Ga8AuBr8Cl7 (P1, no. 1)
functional: rev-vdW-DF2
ΔH_f: -0.83 eV/atom

Ba2Cu2(SO4)Se2 (C2)
functional: r2SCAN
volumetric mass density: 5.43 g cm⁻³
energy above the convex hull of competing phases: 78 meV per atom
E_coh: 4.58 eV/atom